DFT results

r²SCAN ΔSCF predicts that an oxygen–hafnium divacancy in baddeleyite-type HfO2 (charge -2, on the O site with 3 Hf at 2.04 to 2.14 Å, atom: Hf with 7 O at 2.00 to 2.34 Å, 3.3 Å from the defect) (remark: such values missed their lab check, which had only other elements; the frozen core may make Hf's shifts 10 to 20% too large) has a Hf 4f core-level shift (CLS) referenced to the ideal bulk crystal of -0.79 eV, a Hf 4f BE shift due to initial-state effects, relative to the perfect lattice of -0.79 eV and a final-state contribution to the Hf 4f core-level shift relative to the perfect crystal of 0.00 eV. HSE06 ΔSCF predicts that a Hf atom (bonded to 7 O at 2.05 to 2.27 Å; 2.6 Å from the defect's centre; 1.0 Å into the monoclinic HfO2 from the interface) at an O vacancy with added 2 H (charge +4; 0.9 Å into the amorphous SiO2 from the interface) in a stack of layer of (001)-oriented m-HfO2 with an amorphous SiO2 underlayer (remark: atoms' shifts narrowly missed their lab check; one small model of the interface; includes a wider rearrangement of the stack; atoms move off their sites; the passivant doesn't stay bonded at the defect; the defect has rebonded away from its first site; the frozen core made Hf's shifts 21% too large in test molecules) has a Hf 4f binding energy shift with respect to the same atom without the defect of 0.99 eV. PBEsol ΔSCF on r²SCAN geometries predicts that a Hf atom (bonded to 6 O at 2.05 to 2.19 Å; 3.0 Å from the defect's centre; 2.9 Å into the amorphous HfO2 from the electrode's outer plane) at an N vacancy (in the electrode's outer plane) in a stack of TiN(001)/amorphous HfO2/TiN(001) with an excess of 5.2 O atoms nm⁻² (remark: atoms' shifts narrowly missed their lab check; one small model of the interface; the stack has a lower, rebuilt form; atoms move off their sites; the frozen core made Hf's shifts 21% too large in test molecules) has a Hf 4f binding energy shift with respect to the same atom without the defect of -0.04 eV, a Hf 4f core-level shift in the initial-state approximation, with respect to the same atom in the absence of the defect of 0.00 eV and a core-hole screening contribution to the Hf 4f shift with respect to the same atom in the absence of the defect of -0.04 eV. r²SCAN ΔSCF predicts that an O vacancy neighboring Y on the Zr site in monoclinic HfZrO4 (Pc, no. 7) (polar orthorhombic phase, Hf and Zr in alternate (001) planes, charge +1, on the O site with 2 Zr at 2.04 to 2.16 Å and 1 Hf at 2.13 Å, atom: Hf with 6 O at 2.02 to 2.16 Å, 2.4 Å from the defect) (remark: such values missed their lab check, which had only other elements; the frozen core may make Hf's shifts 10 to 20% too large) has a Hf 4f core-level shift (CLS) referenced to the ideal bulk crystal of 0.22 eV, a Hf 4f BE shift due to initial-state effects, relative to the perfect lattice of 0.22 eV and a final-state contribution to the Hf 4f core-level shift relative to the perfect crystal of 0.00 eV. r²SCAN ΔSCF on HSE06 geometries gives a Hf atom (bonded to 6 O at 1.99 to 2.30 Å and 1 Hf at 3.52 Å; 2.1 Å from the defect's centre; 4.0 Å into the orthorhombic Hf0.5Zr0.5O2 from the interface) at an O vacancy (charge -2; 5.7 Å into the orthorhombic Hf0.5Zr0.5O2 from the interface) in a stack of orthorhombic Hf0.5Zr0.5O2(100) on amorphous SiO2 (remark: atoms' shifts narrowly missed their lab check; one small model of the interface; the alloy is an ordered stand-in; the frozen core made Hf's shifts 21% too large in test molecules) a Hf 4f binding energy shift with respect to the same atom without the defect of -1.31 eV. HSE06 ΔSCF gives a Hf atom (bonded to 1 H at 1.90 Å and 7 O at 2.00 to 2.73 Å; bonded to the added H; 1.1 Å into the amorphous HfO2 from the interface) at interstitial H (charge -1; 0.1 Å into the amorphous HfO2 from the interface) in a stack of a-HfO2-coated a-Al2O3 (remark: atoms' shifts narrowly missed their lab check; one small model of the interface; includes a wider rearrangement of the stack; the frozen core made Hf's shifts 21% too large in test molecules) a Hf 4f binding energy shift relative to the average inside the defect-free amorphous HfO2 of -0.20 eV.